DFT results

K2LiInAs2 [Cmce, No. 64], (110) slab, 14.8-Å-thick slab
functional: PBEsol+D3(BJ)
EA: 2.65 eV

Cu2SiTe4 [P-42m, No. 111]
functional: HSE
D(E) averaged from about 0.4 eV below to about 0.4 eV above EF: 0.559 states/eV per atom

YHfGe [P4/nmm, No. 129], Ti replacing Hf (Ti(Hf)), 1 in every 8 substituted
functional: AM05
D(E) averaged from about 0.4 eV below to about 0.4 eV above EF: 0.840 states/eV per atom

Ti2CoNiSi2 [Pmc21]
functional: r²SCAN+rVV10
D(E) averaged from about 0.4 eV below to about 0.4 eV above EF: 0.678 states/eV per atom

Ag2GeO3 [Cmc2_1, No. 36], (100) slab, 9.7-Å-thick slab
functional: MS-PBEl
remark: doubtful: it includes the strain energy of another functional's geometry
surface formation energy: 0.10 J m⁻²

Ga5As3Sb2 [I-4m2, No. 119], neutral Ga antisite on the As site (Ga(As)) (site 1 of 2), 30-atom cell, chemical potentials of the pure elements
functional: optB86b-vdW
remark: doubtful: it includes the strain energy of another functional's geometry
formation energy E_f: 1.57 eV

SrCa3Au2P2 [Cm, No. 8]
functional: HSE
E_f: -0.91 eV atom⁻¹

FeAg2ZnO4 [P2/m, No. 10], neutral Ag vacancy (V(Ag)) (site 1 of 2), 32-atom cell, chemical potentials of the pure elements
functional: HSE
remark: doubtful: it includes the strain energy of another functional's geometry
formation energy E_f: 2.10 eV